- slab model of the orthorhombic Pca21 ZrO₂ (011) surface (free-standing, 8 cation layers), polar axis c, with 1 × (F⁻ added on the positive face and H⁺ added on the negative face) per 38 Å² cell: r2SCAN+rVV10 (remark: not checked against measurements; the bare film is only metastable; sensitive to the arrangement of H) change in ionisation energy from the bare film (from the bulk band edge, mean of both faces) 1.11 eV
- freestanding Hf₀.₅Zr₀.₅O₂ membrane with (100) faces and 8 cation layers, derived from the tetragonal P42/nmc polymorph, indexed on a 3.6 × 3.6 × 5.2 Å cell, Hf and Zr in alternate planes, with 1 × (O replaced by NH) on each face per 37 Å² cell: HSE06 on r2SCAN+rVV10 geometries (remark: not checked against measurements; the bare film is only metastable; it may have no barrier to the lower form; sensitive to the arrangement of H; only metastable) change in ionisation energy from the bare film (from the bulk band edge, mean of both faces) -0.71 eV
- substrate-free HfO₂ film 6 cation layers thick, cut parallel to the (010) plane of the antipolar Pbca crystal, indexed on a 10.0 × 5.2 × 5.0 Å cell, with 5 H2O taken up on each face per 50 Å² cell: r2SCAN+rVV10 (remark: not checked against measurements; the bare film is only metastable; some molecules are loosely bound and turn easily; sensitive to the arrangement of H) change in ionisation energy from the bare film (from the bulk band edge, mean of both faces) -3.34 eV